First-principles data

1. Cr adatom on free-standing single-layer hexagonal BN with a four-atom vacancy (one N plus its three nearest neighbours) and 6 O-substituted rim atoms: r2SCAN+rVV10 (remark: this method missed its lab check) adsorption energy at the most stable site, relative to the isolated atom (positive = bound) 0.44 eV, saddle-point energy for permeation relative to the free atom 0.23 eV, energy relative to bulk Cr at its deepest site 3.31 eV, transition-state energy for passing through the sheet, relative to bulk Cr 3.98 eV, most favourable site energy, adatom on the perfect sheet taken as zero -0.18 eV, energy at the through-sheet saddle point with respect to an adatom on the defect-free sheet 0.49 eV